[SOGGA] Sn3As2SeS5 in P1, triclinic: lowest optical phonon at the zone centre (negative if imaginary) = 33.78 cm⁻¹
[DFT-LDA] Cu4BP in P4/mmm, tetragonal: theoretical band gap = 0.00 eV
[PET-OMat-S (machine-learned potential)] CaNi4GeP2 in P4/mmm: lowest optical phonon at the zone centre (negative if imaginary) = 114.0 cm⁻¹
[PET-OMAD-S (machine-learned potential)] Mg2GeO4 in Fd-3m, cubic, +3.6% strain applied along the [001] axis: energy relative to the unstrained cell = 8.261 meV/atom, uniaxial stress, positive in tension = 7.139 GPa
[AM05] MoPd3 in R-3m, rhombohedral: density of states within about 0.2 eV of the Fermi level = 1.029 states/eV per atom, mean Fermi velocity = 3.886 10⁵ m/s
[MGGAC] Al2PBi in Pmc2_1, orthorhombic: hole mass (harmonic mean over directions) = 0.318 m_e
[optB88-vdW] Y3Zr in Pmm2, orthorhombic: density of states within about 0.2 eV of the Fermi level = 1.727 states/eV per atom, mean Fermi velocity = 2.124 10⁵ m/s
[DFT (r2SCAN)] Cd3Zn2S4Se in R3m, -0.5% uniaxial strain along [11-20]: volume = 23.6 Å³ per atom
[DFT (PBEsol)] Na2PbS2 in P-3m1, trigonal: bulk modulus = 41 GPa
[DD-r2SCANH] K2Ag2ThS4 in C2/m, monoclinic: theoretical smallest direct gap = 3.058 eV
[hybrid DFT (HSE06)] CoPt7Ge2 in Cm, monoclinic: theoretical band gap = 0.00 eV
[DFT (r2SCAN)] LiCaN in P4_2/mmc, tetragonal: theoretical band gap = 1.52 eV
[optB88-vdW] ZrPt2S2Te4 in P3m1, at 1.5 GPa: density of states within about 0.2 eV of the Fermi level = 0.478 states/eV per atom
[r2SCAN+SOC] Co2NiAl in P4/mmm, at 3 GPa: net moment = 0.77 μB per atom
[DFT-LDA] Na3TeF in Pm-3m, cubic, biaxial ε∥ = -2.4%, (001) plane: volume = 18.4 Å³ per atom
[DFT (r2SCAN)] Hf4AgZnN2 in P-6m2, hexagonal: density of states within about 0.2 eV of the Fermi level = 0.419 states/eV per atom
[DFT (PBEsol)] Hf3MnP4 in P3m1, trigonal: elastic constant C33 = 269.9 GPa, elastic constant C44 = 140.3 GPa, Poisson's ratio (Hill average) = 0.273, longitudinal speed of sound in a polycrystal = 5.533 km/s, transverse speed of sound in a polycrystal = 3.090 km/s, elastic Debye temperature = 407.3 K
[DFT (r2SCAN)] LiVF6 in C2/m, monoclinic, uniaxially strained by +2.4% along [001], zero transverse strain: mean distance to the nearest neighbour = 1.806 Å, shortest distance from V to its first shell of neighbours = 1.780 Å, longest distance from V to its first shell of neighbours = 1.781 Å
[DFT (PBEsol)] LaSc3 in Cmmm, orthorhombic (remark: without LO-TO splitting): top optical phonon = 190 cm⁻¹
[HSE06+D3] Au2Al2Se3S in Pm, monoclinic: lowest optical phonon at the zone centre (negative if imaginary) = 42.48 cm⁻¹
[AM05] Co2MnNiB2 in Fmm2: net moment = 0.81 μB per atom
[PET-OMAD-S (machine-learned potential)] PdB in P-3m1, trigonal (remark: without LO-TO splitting): top optical phonon = 602 cm⁻¹
[hybrid DFT (HSE06)] BaAl2PtSi in I4mm, tetragonal: volume = 20.9 Å³ per atom
[DFT-LDA] RbKTl2Au4Te4 in C2/m, monoclinic (remark: doubtful: it includes the strain energy of another functional's geometry): energy of mixing from KTlAu2Te2 and RbTlAu2Te2 in the P-3m1 structure = 1.421 meV/atom